At the LDA level, CaNiSb₂ (100) [P4/nmm, tetragonal] (10.8 Å film) shows a theoretical bandgap of 0.0 eV.